Computed values

transition-state theory with Eckart tunneling on ωB97M-V//ωB97X-D3(BJ) gives the gas-phase formation of MoOClI3 and HCl from MoOCl2I2 and HI by protonolysis (remark: this method missed its lab check on rates) a log10 of the reaction probability per collision (100 °C, high-pressure limit) of -11.6, a log10 of the reaction probability per collision (200 °C, high-pressure limit) of -10.2, a log10 of the reaction probability per collision (300 °C, high-pressure limit) of -9.2 and a log10 of the reaction probability per collision (400 °C, high-pressure limit) of -8.5. r²SCAN gives Al3Sc (space group Pm-3m, no. 221) (L1₂, equal biaxial tensile strain within (111), zero stress normal to the plane) (remark: past the first instability in r2SCAN) a strain energy (at 24% biaxial strain) of 623.3 meV/atom and a strain energy (at 26% biaxial strain) of 689.3 meV/atom. LDA predicts that a bilayer of GaSe-type Ga2SSe (S-Ga-Ga-Se from the bottom) on HfS2 sliding from AbC AccA to AbC BaaB stacking (stacking notation starts at the bottom, capitals mark anions, common in-plane lattice imposed on the layers) (remark: not checked against measurements) has a lattice constant of 3.593 Å, a change in the electrostatic potential step (vacuum above minus below) of -75.2 mV, a switchable 2D polarization (half the magnitude of the change in the vertical dipole per area) of 0.333 pC/m, a sliding barrier (out of AbC AccA stacking) of 21.82 meV per unit cell, a sliding barrier per area (out of AbC AccA stacking) of 1.952 meV/Å² and a sliding barrier (out of AbC BaaB stacking) of 5.45 meV per unit cell. r2SCAN on HSE06 geometries predicts that a Ga_Al-Ge_Al pair in AlN (charge 0, spin 1/2, about Cs symmetry, nucleus: Ga with 4 N at 1.93 to 1.98 Å, part of the defect, 3.21 Å from the atom with the most spin) (remark: this charge is never the stable one) has a quadrupole coupling eQVzz/h of ⁶⁹Ga of 9.90 MHz and a net spin on the atom (in its Voronoi cell) of 0.001 electrons. rev-vdW-DF2 predicts that the band of the antisymmetric deformation of CH3 bonded to Ga and Mo (the higher in wavenumber of 2 such; one mode per cell) at the reacting site after the step GaMe3 → GaMe2* + Me* on Mo(110) (clean) (1.1 nm² supercell) (remark: such values missed their lab check in r2SCAN+rVV10; the product may have lower forms) has a harmonic wavenumber of 1375 cm-1. r²SCAN predicts that a Zn atom (bonded to 4 O; 3.85 Å from the defect) at interstitial H (charge -1; as a hydroxyl; nearest metals In at 2.5 Å, In at 2.6 Å, In at 2.8 Å, In at 2.9 Å and In at 3.3 Å) in amorphous indium zinc oxide with an atomic In:Zn ratio of 1:2 (remark: such values missed their lab check; a learned potential made the glass; metals trap two of the electrons, and in HSE06 such forms are almost never as stable as charge +1; includes a lasting rearrangement of the glass) has a quadrupole coupling C_Q of ⁶⁷Zn of 23.2 MHz and a field-gradient asymmetry η of 0.17. HSE predicts that monoclinic (P21/c) ZrO2 with Sr on 6.25% of the cation sites and Nb on 12.5% of the cation sites (stress-free, one quasi-random Zr26Nb4Sr2O64 cell) has a mean static permittivity (at fixed strain) of 21.7, a lowest principal static permittivity (at fixed strain) of 17.3, a middle principal static permittivity (at fixed strain) of 23.0 and a highest principal static permittivity (at fixed strain) of 24.7. HSE06 on r2SCAN geometries predicts that an O atom (bonded to 2 In and 2 Ga; 3.83 Å from the defect) at an O vacancy holding two H (charge +2; as one H on metal and a hydroxyl; the missing O was bonded to 2 In and 1 Ga; nearest metals Ga at 1.7 Å, In at 2.3 Å, In at 2.9 Å, In at 3.3 Å and Zn at 3.4 Å) in amorphous In-Ga-Zn oxide (In:Ga:Zn = 3:1:1) (remark: such values missed their lab check; a learned potential made the glass; includes a lasting rearrangement of the glass) has a quadrupole coupling C_Q of ¹⁷O of 3.22 MHz. HISS gives the point defect N_O in HfO4Zr (space group Pc, no. 7) (on the O sublattice with 2 Hf and 2 Zr neighbours, average bond length 2.19 Å, total magnetization 1 μB for q = +4 and 0 μB for q = +3) (remark: it has rearranged away from the named sites; one charge is never the lowest (negative U); such barriers missed their lab check, and real ones can be far lower) a classical capture barrier from the configuration-coordinate curves (electron capture at charge +4) of 1.93 eV and a Marcus capture barrier (electron capture at charge +4) of 1.71 eV. r²SCAN gives S_N-doped cubic BN (F-43m) at 6.25% N-site occupancy (5.3×10^21 cm^-3) (non-SOC calculation, ordered array of neutral impurities, host at its undoped r2SCAN lattice constants) (remark: not checked against measurements) a shift of the valence band edge on doping (aligned at the host's cores) of 0.051 eV, a spectral weight kept by the valence band edge of 95 %, a share of the valence band edge on S of 8.5 %, a shift of the conduction band edge on doping (aligned at the host's cores) of -0.418 eV, a spectral weight kept by the conduction band edge of 98 % and a share of the conduction band edge on S of 12 %. LAK on r2SCAN geometries gives Re-substituted β-Ga2O3 (C2/m, Re on Ga sites, Re/(Re+Ga) = 8.33 at.%, 3.2×10²¹ cm⁻³) (dopants: neutral and periodic, site neighbors: 6 O, lattice: undoped r2SCAN, SOC: off) (remark: the same calculation in HSE06 missed its lab check; dopant states pin the Fermi level, so the carrier count is an estimate) a rise of the absorption edge (undoped host with as many electrons in rigid bands) of 0.557 eV, an optical effective mass (undoped host with as many electrons in rigid bands) of 0.350 m_e and a unscreened plasma energy (undoped host with as many electrons in rigid bands) of 1.12 eV. HSE06 on r2SCAN geometries predicts that H_O-doped cubic SrTiO3 (Pm-3m) at 4.17% O-site occupancy (2.1×10^21 cm^-3) (non-SOC calculation, ordered array of neutral impurities, host at its undoped r2SCAN lattice constants) (remark: not checked against measurements) has a shift on doping of the fourth-lowest level into which the valence band edge splits of -0.023 eV and a spectral weight of the fourth-lowest level into which the valence band edge splits of 33 %. r2SCAN+rVV10 gives the etch step (*Si)(*SiH)2Si• + CH3Cl(g) → (*Si)(*SiH)2SiCl + CH3(g) (the dangling bond taking Cl from CH3Cl) on H/Si(110) at a coverage of one H on every top-layer Si atom (1.25 nm² supercell) (remark: its k-points omit Γ, so the gap may be too wide) a highest occupied level of the slab (before the step, relative to vacuum) of -5.07 eV, a lowest unoccupied level of the slab (before the step, relative to vacuum) of -3.87 eV and a highest occupied level of the slab (after the step, with any gaseous product gone, relative to vacuum) of -5.47 eV. r2SCAN+rVV10 gives one F atom on free-standing graphene with a trivacancy (in the landing configuration) a harmonic wavenumber of the guest with the sheet held still (highest mode) of 767 cm-1, a harmonic wavenumber of the guest with the sheet held still (2nd highest mode) of 375 cm-1 and a harmonic wavenumber of the guest with the sheet held still (3rd highest mode) of 191 cm-1. HSE06 on r2SCAN geometries gives an H atom (neighbours Zn at 1.59 Å (which has 3 O), Ga at 1.87 Å (3 O); nearest O at 2.40 and 2.78 Å; H at 2.19 Å) at an O vacancy holding two H (charge 0; as two H on metals; the missing O was bonded to 2 Ga and 1 Zn; nearest metals Ga at 1.8 Å, Ga at 1.9 Å, Zn at 2.4 Å, Zn at 2.6 Å and Ga at 3.4 Å) in amorphous gallium zinc oxide with an atomic Ga:Zn ratio of 1:1 (remark: such values missed their lab check, which had only other elements; a learned potential made the glass; includes a lasting rearrangement of the glass) a quadrupole coupling C_Q of ²H of 0.072 MHz and a field-gradient asymmetry η of 0.25. HSE gives a Li_Ga-V_O pair in beta-Ga2O3 (space group C2/m, no. 12) (charge -1, spin 1/2, on the O site with 3 Ga at a mean 1.91 Å and the Ga site with 6 O at a mean 2.00 Å, about C1 symmetry, nucleus: O with 3 Ga at 1.85 to 1.91 Å, 3.45 Å from the atom with the most spin) (remark: this charge is never the stable one) an isotropic ¹⁷O hyperfine coupling a of -14.2 MHz, an axial ¹⁷O hyperfine coupling b (A∥ = a + 2b) of -2.21 MHz, a quadrupole coupling eQVzz/h of ¹⁷O of 6.89 MHz, a field-gradient asymmetry η of 0.17, a net spin on the atom (in its Voronoi cell) of 0.018 electrons and a net s spin on the atom (in its PAW sphere) of 0.002 electrons.